First-principles data

HISS run on FeGa (P6/mmm) (remark: doubtful) finished: minimum optical phonon frequency ω_min at the Γ point (imaginary modes negative) = 46.93 cm-1
HSE12 run on Cu2As (Fm-3m), using the Rh2As cell parameters finished: minimum optical phonon frequency ω_min at the Γ point (imaginary modes negative) = 135.6 cm-1
HSE12s run on ZnNi2Cu3 (P6/mmm) finished: minimum optical phonon frequency ω_min at the Γ point (imaginary modes negative) = -93.83 cm-1
GGA-PBEsol run on Zr3PdCu2Al3 (P-62m) finished: minimum optical phonon frequency ω_min at the Γ point (imaginary modes negative) = 131.8 cm-1, ρ_ab (phonon-limited, 300 K) = 66.01 uOhm cm, phonon-limited electrical resistivity ρ_c at room temperature = 36.05 uOhm cm, electron-phonon mass enhancement parameter λ = 0.288, 300 K electron mean free path = 5.236 nm